Sr2CdPbS4 [P2/m] by DFT (PBEsol) → static dielectric constant 26.7
ScInCdAl [Pmmm, No. 47] by DFT-LDA → density of states within about 0.2 eV of the Fermi level 0.357 states/eV per atom